{"formula": "EuCo4P3", "sg": "P4/mmm", "xc": "DFT (PBEsol)", "electronic DOS in a window of about ±0.2 eV centered on the Fermi energy [states/eV per atom]": 0.597, "spin polarization near the Fermi level [%]": 23.33, "highest spin moment of any atom [μB]": 6.663}